Calculated properties

1. methylated amorphous SiO2 (a model of SiOCH), with 2.8 Si-CH3 and 1.4 OH per nm², bis(ethylcyclopentadienyl)ruthenium adsorbed on a full inhibitor layer of benzoic acid (bound by PhCOOH + OH* → C7H5O2* + H2O; 0.7 per nm²), 1.45 nm² cell, gas at 10 Pa: transition-state theory on rev-vdW-DF2//r2SCAN+rVV10 (remark: not checked against measurements; one patch of a glass that a learned potential made; the slab may have a lower form; with estimated vibrations) log10(θ) at adsorption-desorption equilibrium for the intact molecule, 250 °C, reactions ignored -8.0
2. amorphous Si$_3$N$_4$ with 4.3 NH$_2$ and 4.3 NH per 100 Å² of surface, trichloro(propyl)silane adsorbed, supercell area 1.16 nm², p$_{gas}$ = 10 Pa: transition-state theory on optB88-vdW//r2SCAN+rVV10 (remark: not checked against measurements; one patch of a glass that a learned potential made; the slab has a lower form) log10(θ) at adsorption-desorption equilibrium for the intact molecule, 250 °C, reactions ignored -6.4
3. non-crystalline Al$_2$O$_3$ with 7.2 surface OH groups per square nanometer, bis(tert-butylimido)bis(dimethylamido)molybdenum adsorbed on a full inhibitor layer of butylphosphonic acid (bound by BuPO3H2 + OH* → PC4H10O3* + H2O; 5.4 per nm²), supercell area 1.11 nm², p$_{gas}$ = 10 Pa: transition-state theory on HSE06-D3(BJ)//r2SCAN+rVV10 (remark: not checked against measurements; crowded by its periodic images; one patch of a glass that a learned potential made; the reference layer relaxed to a lower form; the slab has a lower form; with estimated vibrations) log10(θ) at adsorption-desorption equilibrium for the intact molecule, 250 °C, reactions ignored -9.0
4. bare W(110) surface, bis(diethylamino)silane adsorbed, supercell area 1.13 nm², p$_{gas}$ = 10 Pa: transition-state theory on optB88-vdW//r2SCAN+rVV10 (remark: not checked against measurements; crowded by its periodic images) log10(θ) at adsorption-desorption equilibrium for the intact molecule, 250 °C, reactions ignored 0.0
5. bare Ru(0001) surface, benzoic acid adsorbed, supercell area 1.01 nm², p$_{gas}$ = 10 Pa: transition-state theory on r2SCAN+rVV10 log10(θ) at adsorption-desorption equilibrium for the intact molecule, 250 °C, reactions ignored 0.0
6. bare Cu(111), tricarbonyl(trimethylenemethane)ruthenium adsorbed on a full inhibitor layer of ethanol (bound by EtOH → C2H5O* + ½ H2; 4.7 per nm²), less one molecule per cell,, 1.48 nm² cell, gas at 10 Pa: transition-state theory on r2SCAN+rVV10 (remark: not checked against measurements; the inhibitors move aside, over an unknown barrier; with estimated vibrations) log10(θ) at adsorption-desorption equilibrium for the intact molecule, 250 °C, reactions ignored -8.6